Calculated properties

indium zinc oxide (amorphous, 5 In per 1 Zn), O atom (bonded to 2 In and 1 Zn; 3.86 Å from the defect) at an O vacancy (charge 0; the missing O was bonded to 3 In and 1 Zn; nearest metals In at 2.0 Å, In at 2.2 Å, In at 2.5 Å, Zn at 3.3 Å and In at 3.5 Å) by DFT (r2SCAN) (remark: such values missed their lab check; a learned potential made the glass; it may ionize in a larger cell) => ¹⁷O quadrupole coupling constant (C_Q) 3.88 MHz, EFG asymmetry parameter η 0.62
H-terminated Ge(111) (one H per surface Ge atom), etch step (*Ge)GeF3 + HCl(g) → *GeH + GeClF3(g) (HCl breaking the last Ge-Ge back bond; once the site has reacted with 2 HF), 1.25 nm² surface cell by HSE06-D3(BJ)//r2SCAN+rVV10 with a ωB97M-V cluster correction (remark: r2SCAN+rVV10 missed its lab check on barriers; its electronic state is in doubt; may include the relief of strain in an etched pit) => activation energy of the reverse reaction starting from the adsorbed products 2.85 eV
the gas-phase ligand exchange BCl3 + Si(CH3)3(N(CH3)2) → BCl2N(CH3)2 + SiCl(CH3)3 by ωB97X-D3(BJ) => reacting B-Cl bond length in reactant 1 1.74 angstrom, B–Cl Mayer bond order in the first reactant (reacting bond) 1.33, B Hirshfeld charge (first reactant) 0.16 e, length of the reacting Si–N bond in the second reactant 1.74 angstrom, Mayer bond index for the Si-N bond that reacts in the second reactant 1.07, Si Hirshfeld charge (reactant 2) 0.41 e
free-standing α-Al2O3(0001) slab (corundum, R-3c) with 7 cation layers, 4.8 × 4.8 × 13.0 Å indexing cell, p(2×2), bare, 1 Ga_Al per 78 Å² cell, dopants away from both surfaces in the middle layers by LDA on r2SCAN+rVV10 geometries (remark: not checked against measurements) => solution energy (taking up β-Ga2O3 and giving off corundum) 0.081 eV per Ga, absolute change in vacuum-level offset upon doping 0.08 eV